Calculated properties

PBEsol with Hubbard-I f levels run on Pr2Li7C in P2/m finished: computed gap in the Hubbard-I limit, where it is zero or a 4f level sets it = 0.0 eV
PBEsol with Hubbard-I f levels run on EuNaCs2Br6 in Fm-3m finished: computed gap in the Hubbard-I limit, where it is zero or a 4f level sets it = 1.6 eV
PBEsol with Hubbard-I f levels run on Pd2SmAs2 in I4/mmm finished: computed gap in the Hubbard-I limit, where it is zero or a 4f level sets it = 0.0 eV
PBEsol with Hubbard-I f levels run on NbMg2EuN4 in Fmm2 finished: computed gap in the Hubbard-I limit, where it is zero or a 4f level sets it = 1.9 eV
PBEsol with Hubbard-I f levels run on EuOI (europium oxyiodide) in P4/nmm finished: computed gap in the Hubbard-I limit, where it is zero or a 4f level sets it = 2.5 eV
PBEsol with Hubbard-I f levels run on HfMgEu2O6 in R3 finished: computed gap in the Hubbard-I limit, where it is zero or a 4f level sets it = 3.1 eV
PBEsol with Hubbard-I f levels run on SnEu3I8 in P-3m1 finished: computed gap in the Hubbard-I limit, where it is zero or a 4f level sets it = 2.6 eV
PBEsol with Hubbard-I f levels run on EuLaO3 in P3m1 finished: computed gap in the Hubbard-I limit, where it is zero or a 4f level sets it = 3.0 eV
PBEsol with Hubbard-I f levels run on SmSbSe in P4/nmm finished: computed gap in the Hubbard-I limit, where it is zero or a 4f level sets it = 0.0 eV
PBEsol with Hubbard-I f levels run on Os2PaSi2 in I4/mmm finished: computed gap in the Hubbard-I limit, where it is zero or a 4f level sets it = 0.0 eV
PBEsol with Hubbard-I f levels run on YbBa2Cl6 in P-3m1 finished: computed gap in the Hubbard-I limit, where it is zero or a 4f level sets it = 3.2 eV
PBEsol with Hubbard-I f levels run on CmAu2Ge2 in P21/m finished: computed gap in the Hubbard-I limit, where it is zero or a 4f level sets it = 0.0 eV
PBEsol with Hubbard-I f levels run on BeU4Si3 in Pmm2 finished: computed gap in the Hubbard-I limit, where it is zero or a 4f level sets it = 0.0 eV
PBEsol with Hubbard-I f levels run on PtEuN in P42/mmc finished: computed gap in the Hubbard-I limit, where it is zero or a 4f level sets it = 0.0 eV